Computed values

Ge2 S1 Se1 (Pmn21, #31) by DFT (LDA) -> cell volume per atom 20.4 Å³/atom
O6 Ru1 Sr2 Zr1 (P4/mcc, #124) by SevenNet-0 (machine-learned potential) -> cell volume per atom 13.5 Å³/atom
FeCoB2 (Amm2), -1% uniaxial strain along [100] by DFT-PBE -> cell volume per atom 7.9 Å³/atom
MgBe2P2 (P-3m1) by PET-OMat-S (machine-learned potential) -> cell volume per atom 14.3 Å³/atom